Simulation summary

Calculations on the (101) surface plane of SnFe8 (I4/mmm, tetragonal) (film thickness 12.9 Å) with hybrid DFT (HSE06) yield a calculated band gap of 0.00 eV.
Calculations on Al3Ag2Ni (P-6m2, hexagonal) with DFT (PBEsol) yield a density of states within about 0.4 eV of the Fermi level of 0.310 states/eV per atom.
With hybrid DFT (HSE06), we obtain for the (11-20) surface of Cs4HgP2 (R-3m) (15.3 Å film) an ionization energy of 2.51 eV.
Calculations on Pt10GeSi4 (C2/m, monoclinic) with optB86b-vdW (remark: doubtful: it includes the strain energy of another functional's geometry) yield a formation energy of -0.60 eV per atom.
With PET-OMat-S (machine-learned potential), we obtain for In5ZnMg4 (P-1, triclinic) a shear modulus (Hill average) of 6.63 GPa, a Young's modulus (Hill average) of 18.86 GPa, a Poisson's ratio (Hill average) of 0.421, a longitudinal speed of sound in a polycrystal of 3.039 km/s, a transverse speed of sound in a polycrystal of 1.119 km/s and an elastic Debye temperature of 132.8 K.
Calculations on a sheet of NiMnSTe (R3m, rhombohedral) (1 monolayer) with DFT-LDA (remark: doubtful) yield a work function of 4.88 eV.
Calculations on I substituting for Br in a sheet of NbS2Br2 (1 in 12) with WC yield an ionization energy of 5.58 eV.
Calculations on the (110) surface plane of α-iron (film thickness 5.9 Å) with PET-OMat-S (machine-learned potential) yield a surface energy of 2.59 J/m². In experiments on Fe (Im-3m), the mean surface energy is 2.1 J/m² (generally measured just below the melting point).
Calculations on the (101) surface plane of Au3Ca2Sr (P4/mmm, tetragonal) (film thickness 3.4 Å) with DFT (PBEsol) yield a density of states within about 0.2 eV of the Fermi level of 0.678 states/eV per atom.
With BEEF-vdW, we obtain for the (110) surface of YSc4Pd5 (P4/mmm) (9.4 Å film) (remark: doubtful: it includes the strain energy of another functional's geometry) a surface energy of 1.14 J/m².
With DFT-LDA, we obtain for the (10-10) surface plane of In3Sb2 (P-3m1, trigonal) (film thickness 17.0 Å) (remark: doubtful: it includes the strain energy of another functional's geometry) a surface energy of 0.58 J/m².
Calculations on Zr3Co2RhCu3Si6 (F222) with DFT (PBEsol) yield a formation energy of -0.72 eV per atom.
With hybrid DFT (HSE06), we obtain for the (11-20) surface plane of LaCsTe2 (R-3m, rhombohedral) (film thickness 9.4 Å) an ionization energy of 4.70 eV.
With DFT (r2SCAN), we obtain for V_{P}[0] (next to 2 Ga and 2 In) in GaIn4P3Sb2 (I-4m2, tetragonal) (30-atom supercell, referenced to the pure elements) a formation energy of 2.87 eV.
Calculations on the (010) surface plane of RbSb (P2_1/c, monoclinic) (film thickness 7.2 Å) with WC yield an ionization energy of 2.46 eV.
Calculations on P_{S} in uranium oxysulfide (P4/nmm, tetragonal) (1 out of 8) with DFT (PBEsol) (remark: doubtful) yield a density of states within about 0.4 eV of the Fermi level of 1.757 states/eV per atom and a spin polarisation near the Fermi level of 87.47 %.